{"formula": "C15 Bi2K", "xc": "r2SCAN", "lattice constant a [Å]": 9.498, "observed": "a = 9.52 Å (cF24)"}
{"formula": "MoW3", "sg": "#166", "xc": "PBE", "volume [Å³/atom]": 16.0}
{"formula": "CsCl-type CsI (1 1 0)", "case": "9.9 Å thick layer", "xc": "HSE06@PBE", "electron affinity [eV]": 1.42, "observed": "CsI (Pm-3m): electron affinity 0.1 eV"}
{"formula": "Mo2S3Se", "sg": "#156", "case": "phosphorus substituting for sulfur (PS) (site 3 of 3), 1-in-12 replacement", "xc": "LDA", "remark": "doubtful: it includes the strain energy of another functional's geometry", "substitution energy [eV]": 1.73}
{"formula": "Ge4SSeTe2", "sg": "#6", "xc": "rev-vdW-DF2", "mean spacing of the layers [Å]": 11.39}
{"formula": "IrO2 (1 1 0)", "sg": "#136", "case": "6.4 Å thick layer", "xc": "PBE", "work function [eV]": 5.98}
{"formula": "cubic Laves phase Cr2Nb", "xc": "RPBE", "remark": "doubtful", "density of states within about 0.4 eV of the Fermi level [states/eV per atom]": 0.996}
{"formula": "GaIn2P3", "sg": "#156", "xc": "optB88-vdW", "remark": "doubtful: it includes the strain energy of another functional's geometry", "energy of formation [eV/atom]": -0.24}